Task: estimate the DFT (r2SCAN) result for ordered Mg0.5Zn2.5Ir in Pmm2.
Answer: ρ_calc 10.02 g cm⁻³, formation energy with respect to competing phases 176 meV atom⁻¹, cohesive energy 3.07 eV per atom and total density of states (TDOS) at EF 0.43 per eV per atom

Task: estimate the r2SCAN+rVV10 result for Ta(CN2)N in C2/m.
Answer: E_form -0.6 eV per atom

Task: estimate the DFT (r2SCAN) result for La2AlCr2N5 in Cmmm.
Answer: ρ_calc 5.69 g cm⁻³, formation energy with respect to competing phases 339 meV atom⁻¹, cohesive energy 5.19 eV per atom and total density of states (TDOS) at EF 0.12 per eV per atom

Q: What does r2SCAN+U give for Cu3FeSc4O9 in P-6m2?
A: The bulk elastic modulus is 161 GPa.

Q: What does r2SCAN+rVV10 give for Co2MnO5(OH) in Pmn2_1?
A: The theoretical E_gap is 0.0 eV.

Q: What does DFT (r2SCAN) give for NiScO2 in C2/m?
A: The ρ_calc is 4.48 g cm⁻³, the formation energy with respect to competing phases is 181 meV atom⁻¹ and the cohesive energy is 6.11 eV per atom.

Q: What does DFT (r2SCAN) give for Sc2MoO6 in Pbcn?
A: The net magnetic moment μ is 0.0 μB per atom.

Q: What does DFT (r2SCAN) give for indium manganite (MnInO3) in R3m?
A: The mean atomic volume is 12 Å³ per atom.

Task: estimate the DFT (PBEsol) result for CoSi2P3 in Imm2.
Answer: E_form -0.2 eV per atom

Task: estimate the G₀W₀@r2SCAN (with r2SCAN's spin-orbit coupling added) result for PbZrS3 in Pnma.
Answer: theoretical Eg^dir (G0W0+SOC) 2.27 eV and theoretical direct QP gap minus fundamental QP gap (G_0W_0, SOC included) 0.00 eV

Task: estimate the DFT (r2SCAN) result for a (21-31) slab of Ba6MgF14 in R-3.
Answer: IP 7.3 eV

Q: What does r2SCAN+rVV10 give for NbFe2 in Fd-3m?
A: The bulk elastic modulus is 181 GPa.

Task: estimate the r2SCAN+U result for Cu9Mg8Fe3Sb4O27 in P321.
Answer: shear elastic modulus 51 GPa and Young's modulus E 138 GPa

As measured, CuInSe2 (I-42d) has a formation enthalpy of -200 kJ/mol.
Q: What does r2SCAN+rVV10 give for CuInSe2 in P3m1?
A: The E_form is -0.4 eV per atom.

Task: estimate the DFT (r2SCAN) result for Ga2ZrO3 in P4/nmm.
Answer: E_form -2.3 eV per atom

Task: estimate the DFT (r2SCAN) result for ZrSi2N4 in Cc.
Answer: E_form -1.4 eV per atom

Q: What does DFT (r2SCAN) give for a (10-10) slab of YMn3B2 in P6/mmm?
A: The specific surface energy is 2.1 J/m2.

Q: What does DFT (r2SCAN) give for ordered Zr2Ta0.5Nb0.5N3 in P-6m2?
A: The ρ_calc is 8.67 g cm⁻³, the formation energy with respect to competing phases is 68 meV atom⁻¹, the cohesive energy is 7.17 eV per atom and the total density of states (TDOS) at EF is 0.08 per eV per atom.

Q: What does r2SCAN+rVV10 give for GeS4 in C2/c (no spin)?
A: The theoretical minimum direct energy gap is 2.13 eV.

Task: estimate the DFT (r2SCAN) result for a (021) slab of Al2W3N6 in Cmcm (remark: perhaps lowered by a distortion).
Answer: specific surface energy 2.2 J/m2

Q: What does DFT (r2SCAN) give for SrSn in Cmcm?
A: The E_form is -0.8 eV per atom.

Task: estimate the hybrid DFT (HSE06) result for chalcopyrite CuBSe2 in I-42d.
Answer: theoretical E_gap 2.4 eV

Q: What does DFT (r2SCAN) give for LiCoPd2Be2 in P4/mmm?
A: The net magnetic moment μ is 0.0 μB per atom.

Q: What does DFT (r2SCAN) give for a (10-1) slab of LiSi2N3 in Cc?
A: The specific surface energy is 2.3 J/m2.